DFT results

A Hᵢ-P_Si pair in β-trisilicon tetranitride (N↑ − N↓ equivalent to 1 μB at q = -1 and 0 μB at q = -2) was studied in HSE06 (remark: it has rearranged away from the named sites; one charge is never the lowest (negative U)), where its ΔQ (-1/-2) equals 2.11 amu^½ Å and its maximum atomic displacement between charge states -1 and -2 equals 0.26 Å.
Within HISS, a Feᵢ center in α-quartz silicon dioxide (overall spin moment 3 μB when the defect charge is +1, 4 μB when it is 0, metastable arrangement when it is +1) is found to have a ΔQ (+1/0) of 14.44 amu^½ Å and a maximum atomic displacement between charge states +1 and 0 of 1.44 Å.
A V_Si-B_Si pair in 4H-carborundum in P6₃mc, no. 186 (hexagonal–hexagonal Si site pair, spin magnetic moment per defect of 1 μB at charge 0 and 0 μB at charge -1) was studied in r2SCAN (remark: the same atoms are lower as another defect; may be a broken-symmetry spin state; the spin is unsure), where its ΔQ (0/-1) equals 1.03 amu^½ Å and its maximum atomic displacement between charge states 0 and -1 equals 0.16 Å.
Within r2SCAN, a Cᵢ center in monoclinic hafnium dioxide (overall spin moment 0 μB when the defect charge is 0, 1 μB when it is -1, metastable arrangement when it is -1) (remark: one charge is never the lowest (negative U)) is found to have a ΔQ (0/-1) of 4.27 amu^½ Å and a maximum atomic displacement between charge states 0 and -1 of 0.43 Å.
A Nb_Si center in diamond cubic elemental silicon (N↑ − N↓ equivalent to 0 μB at q = +1 and 1 μB at q = 0) was studied in DD-r²SCAN, where its ΔQ (+1/0) equals 9.42 amu^½ Å and its maximum atomic displacement between charge states +1 and 0 equals 0.85 Å.
Within DD-r²SCAN, a Rhᵢ center in wurtzite gallium(III) nitride in P6₃mc, no. 186 (N↑ − N↓ equivalent to 2 μB at q = +1 and 1 μB at q = 0) is found to have a ΔQ (+1/0) of 11.34 amu^½ Å and a maximum atomic displacement between charge states +1 and 0 of 0.94 Å.